Computed values

[revPBE] CdCuO2 (P4/mmm): density of states within about 0.2 eV of the Fermi energy = 0.593 states/eV per atom, average v_F = 3.435 10⁵ m/s
[PET-MAD-S 1.6 (machine-learned potential)] ordered HgS0.5Se0.5 (P-4m2): volume per atom = 27.9 Å^3/atom
[DFT (PBE)] KLuSTe (R3m) (remark: without LO-TO splitting): highest phonon wavenumber at q = 0 (without LO–TO splitting) = 221 1/cm
[DFT (PBEsol)] calcium chloride (CaCl2) (Fm-3m): ε(0) = 9.8; vs lab value: CaCl2 (deformed rutile, Pnnm): static permittivity = 10.5